Co$_{2}$FeAl(100)/LaOCl(001) stack; r2SCAN+rVV10 with HSE06 band edges (remark: this method failed a lab check: a barrier's change between two metals on one substrate); electron injection barrier 1.61 eV; hole injection barrier 3.99 eV
TaB(010)/BeTe(110) stack; r2SCAN+rVV10 with HSE06 band edges (remark: this method failed a lab check: a barrier's change between two metals on one substrate); electron injection barrier 1.47 eV; hole injection barrier 0.913 eV
Sc(0001) on a rock salt-type LiF(110) substrate; r2SCAN+rVV10 with HSE06 band edges; electron injection barrier 3.85 eV
Fm-3m TaC(100) on Fm-3m CaO(100), fit 2; r2SCAN+rVV10 with HSE06 band edges (remark: this method failed a lab check: a barrier's change between two metals on one substrate); electron injection barrier 2.34 eV; hole injection barrier 2.97 eV
Ti(10-10)/BP(100) stack; r2SCAN+rVV10 with HSE06 band edges (remark: this method failed a lab check: a barrier's change between two metals on one substrate); electron injection barrier 1.03 eV; hole injection barrier 0.924 eV
TiAl on ZnTe(001); r2SCAN with HSE06 band edges (remark: this method failed a lab check: a barrier's change between two contacts on one III–V crystal; this method failed a lab check: a barrier's change between two nitrides or other such compounds on Si or Ge); electron injection barrier 1.30 eV; hole injection barrier 0.657 eV
GaP(110) with a V overlayer; r2SCAN with HSE06 band edges (remark: this method failed a lab check: a barrier's change between two contacts on one III–V crystal; this method failed a lab check: a barrier's change between two nitrides or other such compounds on Si or Ge); electron injection barrier 1.10 eV; hole injection barrier 1.14 eV
NiGe(001)/AlGaN$_{2}$(100) [wurtzite (11-20)] stack; r2SCAN+rVV10 with HSE06 band edges (remark: this method failed a lab check: a barrier's change between two metals on one substrate); electron injection barrier 2.06 eV; hole injection barrier 2.32 eV
TiTc(100)/SrS(100) stack; r2SCAN+rVV10 with HSE06 band edges (remark: this method failed a lab check: a barrier's change between two metals on one substrate); electron injection barrier 0.414 eV; hole injection barrier 3.00 eV
InAs(110) with a TaSi$_{2}$ overlayer; r2SCAN with HSE06 band edges (remark: this method failed a lab check: a barrier's change between two contacts on one III–V crystal; this method failed a lab check: a barrier's change between two nitrides or other such compounds on Si or Ge); electron injection barrier -0.268 eV; hole injection barrier 0.517 eV
NbSe$_{2}$(0001)/HgF$_{2}$(111) stack; r2SCAN+rVV10 with HSE06 band edges (remark: this method failed a lab check: a barrier's change between two metals on one substrate); electron injection barrier 0.303 eV; hole injection barrier 2.18 eV
cubic TaN(100)/Li$_{2}$O(111) stack; r2SCAN+rVV10 with HSE06 band edges (remark: this method failed a lab check: a barrier's change between two metals on one substrate); electron injection barrier 3.07 eV; hole injection barrier 3.60 eV
Zr(0001) on LiF(110) (rock salt structure); r2SCAN+rVV10 with HSE06 band edges; electron injection barrier 4.50 eV
Ti(0001)/Cu$_{2}$MgSiSe$_{4}$(010) stack; r2SCAN+rVV10 with HSE06 band edges (remark: this method failed a lab check: a barrier's change between two metals on one substrate); electron injection barrier 1.19 eV; hole injection barrier 0.931 eV
AuSn$_{4}$(010)/monoclinic HfO$_{2}$(11-1) stack; r2SCAN+rVV10 with HSE06 band edges (remark: this method failed a lab check: a barrier's change between two metals on one substrate); electron injection barrier 1.58 eV; hole injection barrier 4.09 eV
Mo(110) on CaWO4(001) (scheelite structure); r2SCAN+rVV10 with HSE06 band edges; electron injection barrier 1.32 eV
Al(111)/cubic C(110) stack, lattice match 3; r2SCAN+rVV10 with HSE06 band edges (remark: this method failed a lab check: a barrier's change between two metals on one substrate); electron injection barrier 4.39 eV; hole injection barrier 0.917 eV; vs measured: Al on C (diamond): Schottky barrier for holes = 1.95 eV (p-type)
Zr5Si3 on InAlP2(001); r2SCAN with HSE06 band edges (remark: this method failed a lab check: a barrier's change between two contacts on one III–V crystal; this method failed a lab check: a barrier's change between two nitrides or other such compounds on Si or Ge); electron injection barrier 1.17 eV; hole injection barrier 1.07 eV
Ag(111)/K$_{2}$Te(111) stack; r2SCAN+rVV10 with HSE06 band edges (remark: this method failed a lab check: a barrier's change between two metals on one substrate); electron injection barrier 0.922 eV; hole injection barrier 1.86 eV
YbHg(100)/Rh$_{2}$O$_{3}$(100) stack; r2SCAN+rVV10 with HSE06 band edges (remark: this method failed a lab check: a barrier's change between two metals on one substrate); electron injection barrier 1.06 eV; hole injection barrier 1.50 eV
TiN(100)/GaP(110) stack; r2SCAN+rVV10 with HSE06 band edges (remark: this method failed a lab check: a barrier's change between two metals on one substrate); electron injection barrier 1.04 eV; hole injection barrier 1.17 eV
Ag(100)/AlN(10-10) stack; r2SCAN+rVV10 with HSE06 band edges (remark: this method failed a lab check: a barrier's change between two metals on one substrate); electron injection barrier 3.18 eV; hole injection barrier 2.47 eV
Fm-3m Pt(111) on C2/c Ta2O5(100); r2SCAN+rVV10 with HSE06 band edges (remark: this method failed a lab check: a barrier's change between two metals on one substrate); electron injection barrier 1.20 eV; hole injection barrier 3.49 eV; vs measured: Pt on Ta2O5: Schottky barrier for electrons = 0.7 eV (film, in Pt/Ta2O5/HfO2-x/Ti memristor stack)
Al(100)/AlInN$_{2}$(010) [wurtzite (10-10)] stack; r2SCAN+rVV10 with HSE06 band edges (remark: this method failed a lab check: a barrier's change between two metals on one substrate); electron injection barrier 0.421 eV; hole injection barrier 2.09 eV
amorphous Ca$_{0.6}$Si$_{0.4}$O$_{1.02}$N$_{0.25}$ gate dielectric on 4H-SiC; r2SCAN with hybrid band edges (remark: a learned potential made the glass; this method failed a lab check: barrier for electrons); barrier height for electrons going from 4H-SiC to Ca$_{0.6}$Si$_{0.4}$O$_{1.02}$N$_{0.25}$ 0.760 eV
Y$_{3}$Ge$_{4}$(001)/SrS(100) stack; r2SCAN+rVV10 with HSE06 band edges (remark: this method failed a lab check: a barrier's change between two metals on one substrate); electron injection barrier 0.277 eV; hole injection barrier 3.14 eV
TaSb$_{2}$(001)/AlN(10-10) stack, lattice match 2; r2SCAN+rVV10 with HSE06 band edges (remark: this method failed a lab check: a barrier's change between two metals on one substrate); electron injection barrier 2.15 eV; hole injection barrier 3.49 eV
α-W(100)/NaF(100) stack; r2SCAN+rVV10 with HSE06 band edges (remark: this method failed a lab check: a barrier's change between two metals on one substrate); electron injection barrier 1.40 eV; hole injection barrier 7.44 eV
Os(0001)/Mg$_{3}$Sb$_{2}$(0001) stack; r2SCAN+rVV10 with HSE06 band edges (remark: this method failed a lab check: a barrier's change between two metals on one substrate); electron injection barrier -0.280 eV; hole injection barrier 0.797 eV
PdSi(011)/NaBr(100) stack; r2SCAN+rVV10 with HSE06 band edges (remark: this method failed a lab check: a barrier's change between two metals on one substrate); electron injection barrier 2.19 eV; hole injection barrier 3.15 eV
Nb$_{3}$Si$_{2}$(110)/BaSe(100) stack; r2SCAN+rVV10 with HSE06 band edges (remark: this method failed a lab check: a barrier's change between two metals on one substrate); electron injection barrier 0.158 eV; hole injection barrier 2.51 eV
P63/mmc Co(0001) on R-3 MgTiO3(0001); r2SCAN+rVV10 with HSE06 band edges (remark: this method failed a lab check: a barrier's change between two metals on one substrate); electron injection barrier 1.95 eV; hole injection barrier 3.31 eV